orthorhombic Cr5PdGa6 (space group Immm) | DFT (r2SCAN) | enthalpy of formation -0.2 eV per atom
orthorhombic PNTe (space group Cmcm) | r²SCAN+rVV10 | enthalpy of formation 0.1 eV per atom